Compound  Space group  Case  Method  Remark  Result
cubic C(110)/BeSe(110)  -  -  r2SCAN+rVV10 with HSE06 band edges  this method missed its lab check  valence band lineup (film measured from the substrate) 0.34 eV
rhombohedral Cs12 O7 Pa1  R-3  -  r2SCAN+rVV10  -  V/N 45 Å3/atom
hexagonal Ga3 Ir1 Ta2  P63/mmc  -  DFT (r2SCAN)  -  electric field gradient Vzz at Ta -1.79 ×10²¹ V/m²; absolute value of eQV_zz/h at the tantalum nucleus 137 MHz; maximum tantalum nuclear quadrupole resonance (NQR) frequency 29.5 MHz; electric field gradient Vzz at Ir 2.51 ×10²¹ V/m²; Ir quadrupolar asymmetry parameter ηQ 0.00
monoclinic Au1 Cu1 Se4  P21/m  -  HSE06 + SOC  -  intrinsic S at T = 900 K along the principal axis with the second-largest σ 269 uV/K
trigonal Ca1 Cd2 Sb2  P-3m1  -  r2SCAN+rVV10  -  electric field gradient Vzz at Sb 1.23 ×10²¹ V/m²; Sb quadrupolar asymmetry parameter ηQ 0.00; absolute value of eQV_zz/h at the antimony nucleus 16.1 MHz; maximum antimony nuclear quadrupole resonance (NQR) frequency 4.83 MHz
Ba2Pd3AuSn4  P-4m2  197Au Mössbauer spectrum  DFT (r2SCAN)  -  ΔEQ(Au) 0.63 mm/s; electric field gradient Vzz at Au 5.92 ×10²¹ V/m²; Au quadrupolar asymmetry parameter ηQ 0.00
tetragonal Co2 Ti2 Zn1  P4/mbm  -  r2SCAN + SOC  -  MAE/V -0.35 MJ/m³; magnetic anisotropy ΔE -0.073 meV per magnetic atom
monoclinic FePO4·H2O  C2/c  -  r2SCAN+U  -  Fe RMS displacement per axis at 298 K 0.075 angstrom; H RMS displacement per axis at 298 K 0.145 angstrom; P RMS displacement per axis at 298 K 0.070 angstrom; O RMS displacement per axis at 298 K 0.092 angstrom
Y2Rh3IrGe4  P-4m2  193Ir Mössbauer spectrum  DFT (r2SCAN)  -  ΔEQ(Ir) -0.47 mm/s; electric field gradient Vzz at Ir -3.03 ×10²¹ V/m²; Ir quadrupolar asymmetry parameter ηQ 0.00
glassy Hf33.33O66.67  -  holes trapped by the film itself, ⟨…⟩ over sites  hybrid DFT (HSE06)  this method missed its lab check; a learned potential made the glass; only 1 of 6 sites gave a value  unrelaxed charge transition level from E_VBM, +1 → +2 in the +1 geometry -0.22 eV; vertical charge transition level below the CBM, charge +1 to +2 5.85 eV
Li4Tb3BiSe8  R-3m  -  hybrid DFT (HSE06)  4f levels left out  computed E_gap with SO coupling 2.22 eV
monoclinic Al1 Li1 P2 S6  C2/c  -  r2SCAN+rVV10  -  Li RMS displacement per axis at 0 K 0.104 angstrom; Al RMS displacement per axis at 0 K 0.055 angstrom; P RMS displacement per axis at 0 K 0.047 angstrom; S RMS displacement per axis at 0 K 0.055 angstrom